DFT results

r²SCAN predicts that MgTa2Mn (P4/nmm) (remark: the magnetic order is undecided) has a net magnetic moment μ of 0.01 μ_B/atom. r²SCAN predicts that YCo₃Ti₂N₄ (P1, triclinic) (remark: the magnetic order is undecided) has a net magnetic moment μ of 0.57 μ_B/atom. r²SCAN predicts that K₄MnGa₃O₈(OH)₄ (P1, triclinic) has a B0 of 32 GPa. SCAN predicts that K3MoN3 (Cmcm) has a heat of formation of -0.54 eV/atom. r²SCAN gives Ta₅CN₄ (P6̄m2, hexagonal) a heat of formation of -1.14 eV/atom. r2SCAN+rVV10 gives Ni2Cr2Se5 (P63/mmc) a V/N of 18.2 Å³ per atom. r2SCAN+U predicts that Pt₂CrTiO₆ (Cmmm, orthorhombic) has a heat of formation of -1.69 eV/atom. r2SCAN, under hydrostatic pressure gives GeI₂ (Fd3̄m, cubic) a bulk modulus B under hydrostatic conditions of 16 GPa. HSE06 predicts that ZnAu2GeS4 (I-4) has a computed band-gap energy of 1.65 eV. r²SCAN gives Ba₃RuO₅ (P2₁/m, monoclinic) a heat of formation of -2.39 eV/atom. r²SCAN gives LaFeAlGe2 (P3m1) a net magnetic moment μ of 0.00 μ_B/atom. diffusion Monte Carlo on cohesion (with LDA's fixed nodes) gives C5H4 (P1) a cohesive energy E_coh from diffusion quantum Monte Carlo of 5.38 eV/atom. HSE06 predicts that Cu₂BeO₃ (I4̄m2, tetragonal) has a heat of formation of -1.40 eV/atom. r2SCAN+U gives MnSeO₃(110) (Pnma, orthorhombic) a surface formation energy of 0.45 J m-2. HSE06 gives CuTiTaO₅ (P2₁, monoclinic) a computed direct gap Eg^dir of 2.64 eV. r²SCAN predicts that the (11-2) surface of LiLaY2TiO7 (P21) has a surface formation energy of 1.01 J m-2.